monoclinic Zr₂(PO₄)₂(SO₄) (zirconium phosphate sulfate) (space group Pc, #7) / r²SCAN / CBM effective mass 13.00 m₀
triclinic Bi₂MnO₆Tl (space group P1, #1) / r2SCAN+U / CBM effective mass 1.40 m₀
cubic ordered Mg₀.₂₅Cd₀.₇₅Se (space group P-43m, #215) / r2SCAN+rVV10 / CBM effective mass 0.14 m₀
monoclinic K₂LaPuSe₄ (space group P2/m, #10) / r2SCAN+rVV10 / CBM effective mass 11.00 m₀